Calculated properties

According to HSE06, K2BaS2 (P-3m1) has a theoretical band gap of 3.7 eV. According to HSE06, terbium orthoborate (C2/c) (remark: 4f levels left out) has a theoretical band gap of 7.2 eV. According to r2SCAN+rVV10, KAsS₂ (C2/c) has a theoretical band gap of 1.9 eV. At the r2SCAN level, NaMg₂B₆C₆ (P3̄1m) shows a theoretical band gap of 0.0 eV. According to HSE06, BeSi₆C₆ (P3̄m1) has a theoretical band gap of 1.1 eV. At the r2SCAN+D4 level, W₃Se₂S₄ (P3̄m1) shows a theoretical band gap of 1.0 eV. According to r2SCANh, copper metavanadate (P1̄) has a theoretical band gap of 2.8 eV. According to r2SCAN+rVV10, Co₂AlRh₃S₈ (R3̄m) has a theoretical band gap of 0.5 eV.